V4CuNi3 (space group Fmm2) | N12 (remark: doubtful: it includes the strain energy of another functional's geometry) | formation energy per atom -0.03 eV per atom
Ba2BiNbO6 (space group C2/m, monoclinic) | HSE06 | formation energy per atom -2.50 eV per atom
PtRh(001) surface (space group P4/nmm, tetragonal), 7.7 Å film | HSE06 | computed band gap Eg 0.00 eV
IrRh2Zn3Zr3(10-10) surface (space group P-62m, hexagonal), 18.8 Å film | GGA-PBEsol | surface energy 2.04 J m⁻²
Cd4S3Se (space group P-43m, cubic) | GGA-PBEsol | volume per atom 25.6 Å^3/atom
Na2AgAsS4 (space group Pmn21) | revTPSS | computed band gap Eg 1.77 eV
Ga2MgZr (space group P4/mmm, tetragonal), N_i^{×} center, 32-atom cell, from the pure elements | r2SCAN+SOC | ΔEf -0.32 eV
NbMoB2 (space group Amm2), V substituting for Nb, 1 in 7 | r²SCAN | energy of substitution 0.09 eV
BiGa4In (space group P6/mmm, hexagonal) | PET-OMat-S (machine-learned potential) (remark: doubtful: it relaxed to a cell whose proportions differ from the given one's by over 8%) | volume per atom 23.4 Å^3/atom
AlB2-type vanadium diboride, Te_B center, 2.08% Te | HSE06 | D(E) averaged from about 0.4 eV below to about 0.4 eV above EF 0.310 states/eV per atom
ScZr4Se8 (space group R-3m), neutral Se vacancy (3-fold site), 26-atom cell | HSE06 | D(E) averaged from about 0.4 eV below to about 0.4 eV above EF 0.407 states/eV per atom
MgNiRh2 (space group I-4m2, tetragonal), Mg_Ni^{×} center, 32-atom cell | r²SCAN | D(E) averaged from about 0.4 eV below to about 0.4 eV above EF 0.967 states/eV per atom
CaCu2Ge2Y(11-20) surface (space group P-3m1, trigonal), 6.3 Å film | WC | D(E) averaged from about 0.2 eV below to about 0.2 eV above EF 0.662 states/eV per atom
N2OTi6(10-10) surface (space group P-31m, trigonal), 13.4 Å film | HSE06 | vacuum work function 2.97 eV
NbS4W (space group P-6m2, hexagonal), V_W^{×} center, 24-atom cell | GFN1-xTB (tight binding) | D(E) averaged from about 0.4 eV below to about 0.4 eV above EF 0.742 states/eV per atom
Mg4La2IrRh (space group Amm2), (010) surface, 10.4 Å film | GGA-PBEsol | computed band gap Eg 0.00 eV
AlCaSi (space group I4_1md, tetragonal) | r²SCAN | D(E) averaged from about 0.2 eV below to about 0.2 eV above EF 0.326 states/eV per atom
BaFeP(100) surface (space group P4/nmm, tetragonal), 11.4 Å film | HSE06 | D(E) averaged from about 0.2 eV below to about 0.2 eV above EF 0.629 states/eV per atom
MgPd2Sb (space group Fm-3m, cubic) | HSE06 (remark: doubtful: it includes the strain energy of another functional's geometry) | formation energy per atom -0.79 eV per atom
IrSrTa (space group P4/nmm, tetragonal), V_Ta^{×} center, 24-atom cell, from the pure elements | GGA-PBEsol | ΔEf 2.51 eV
BaNiO2 (space group Cmcm), (100) surface, 14.1 Å film | r2SCAN+rVV10 | surface energy 1.50 J m⁻²
wurtzite-derived Mg2N3P, Se_P center, 1 in 6 | TM | cell spin magnetic moment 0.999 μ_B | largest single-site spin moment (m_max) 0.327 μ_B
Br2Cl4Cs2Mn (space group I4/mmm, tetragonal) | GGA-PBEsol | formation energy per atom -1.46 eV per atom
AsSe3Tl(100) surface (space group P2_1, monoclinic), 14.3 Å film | HISS | computed lowest direct band-gap energy E_dir 1.689 eV